| Compound | Space group | System | Theory | Remark | Result | experiment |
|---|---|---|---|---|---|---|
| MnFePd₂ | Cmmm, orthorhombic | - | DFT-r2SCAN | - | crystal density 9.41 g cm⁻³; E_hull (compound itself excluded from the hull) 75 meV/atom; cohesive energy (E_coh) 4.29 eV/atom; DOS(E_F) 0.60 per eV per atom | - |
| ZnWO₃ | C2/c, monoclinic | - | r²SCAN+U | - | atomic volume 11.2 Å³ per atom | - |
| BiGeNbSe₆ | P1, triclinic | - | r²SCAN+rVV10 | - | calculated min. direct gap 1.00 eV | - |
| Ca₃ScAlSb₄ | P-43n, cubic | - | DFT-r2SCAN | - | calculated min. direct gap 0.31 eV | - |
| BaMoAgP₃ | Pc, monoclinic | - | DFT-r2SCAN | - | magnetic moment per atom 0.00 Bohr magnetons per atom | - |
| Y₃CuAs₂O₂ | C2/m, monoclinic | - | r²SCAN+rVV10 | - | crystal density 5.78 g cm⁻³; E_hull (compound itself excluded from the hull) 132 meV/atom; cohesive energy (E_coh) 5.89 eV/atom | - |
| NbVF₆ | P-1, triclinic | - | r²SCAN+U | - | crystal density 3.70 g cm⁻³; E_hull (compound itself excluded from the hull) 5 meV/atom | - |
| CeNi2 | Fd-3m | - | the RPA on formation and cohesion (on r²SCAN's orbitals) | - | RPA energy of formation ΔE_f -0.32 eV/atom | - |
| BaY2SnSe6 | Pmn21 | - | DFT-r2SCAN | - | magnetic moment per atom 0.00 Bohr magnetons per atom | - |
| CsFeSe₂ | C2/m, monoclinic | - | r²SCAN+rVV10 | - | atomic volume 31.0 Å³ per atom | - |
| Fe₂AgGe | P-1, triclinic | - | DFT-r2SCAN | the magnetic order is undecided | maximum local moment m_max 2.69 μB; saturation magnetization 1.01 T; magnitude of the spin polarization at the Fermi level 11 %; E(lowest non-FM order) − E(FM) 0.0 meV per magnetic atom | - |
| SrFe₄V₂O₁₂ | R-3, rhombohedral | - | r²SCAN+U | - | atomic volume 11.7 Å³ per atom | - |
| Be₄P₂S | P4₂/nmc, tetragonal | (101)-oriented surface | r²SCAN+rVV10 | - | surface energy 0.98 J m-2 | - |
| FeAu4 | C2/m | - | DFT-r2SCAN | - | atomic volume 16.8 Å³ per atom | - |
| FeRhO2(SO4) | P2/c | - | r²SCAN+U+rVV10 | - | magnetic moment per atom 0.00 Bohr magnetons per atom | - |
| RbBC₇ | Ama2, orthorhombic | - | r²SCAN+rVV10 | - | crystal density 2.43 g cm⁻³; E_hull (compound itself excluded from the hull) -51 meV/atom; cohesive energy (E_coh) 6.91 eV/atom | - |
| Mg₆Bi₃As | P-3m1, trigonal | - | DFT-r2SCAN | - | atomic volume 26.2 Å³ per atom | - |
| CaNiAu₅As₃ | Pm, monoclinic | - | DFT-r2SCAN | - | formation energy per atom -0.26 eV/atom | - |
| Ba₅Sb₄ | Cmce, orthorhombic | (010)-oriented surface | r²SCAN+rVV10 | - | surface energy 0.60 J m-2 | - |
| SnMoN₂ | Ima2, orthorhombic | - | r²SCAN+rVV10 | - | crystal density 7.21 g cm⁻³; E_hull (compound itself excluded from the hull) 22 meV/atom; cohesive energy (E_coh) 5.12 eV/atom; DOS(E_F) 0.09 per eV per atom | - |
| ZnGa₂SnN₄ | Pna2₁, orthorhombic | - | HSE06, with r²SCAN's spin-orbit correction | - | calculated energy gap of the cell's light-absorbing material 2.06 eV | - |
| CuMg₂GaS₄ | I-4, tetragonal | - | DFT-HSE06 | - | calculated min. direct gap 2.98 eV | - |
| MnAl₄ | Im-3m, cubic | - | DFT-r2SCAN | - | formation energy per atom -0.01 eV/atom | MnAl4 (phase not stated): formation enthalpy -20.6 kcal/mol (298 K) |
| ScMgCF | P63mc | - | DFT-HSE06 | - | calculated band gap E_g 2.79 eV | - |
| BaSbS3 | P21/c | - | vdW-DF-cx | - | atomic volume 26.3 Å³ per atom | - |
| MnRu₃Si₄ | R3, rhombohedral | - | DFT-r2SCAN | - | atomic volume 12.9 Å³ per atom | - |
| TaOsIr | I41/amd | - | r²SCAN, with the LDA for the positron | - | bulk positron lifetime 102 ps | - |
| Zr₂Nb₄Mn₁₂Ga₉C₉ | C2/m, monoclinic | - | DFT-PBEsol | - | crystal density 7.87 g cm⁻³; E_hull (compound itself excluded from the hull) -10 meV/atom; DOS(E_F) 0.70 per eV per atom | - |
| SrLaCrRuO6 | P2 | - | DFT-r2SCAN | - | current spin polarization along the optimal direction 0.00 %; largest altermagnetic splitting between spin-up and spin-down bands 0.00 eV; average altermagnetic (AM) splitting of opposite-spin bands 0.000 eV; energy of the lowest non-altermagnetic order relative to the lowest altermagnetic order -118.2 meV per magnetic atom | - |
| Sr2MnN3 | Cmcm | - | DFT-r2SCAN | - | maximum local moment m_max 1.26 μB; saturation magnetization 0.00 T; E(lowest non-FM order) − E(FM) -86 meV per magnetic atom | - |
| TiAg₄ | I4/m, tetragonal | (301)-oriented surface | DFT-r2SCAN | - | surface energy 1.36 J m-2 | - |
| SrCu₂F₆ | Pnma, orthorhombic | - | DFT-r2SCAN | - | calculated band gap E_g 1.43 eV | - |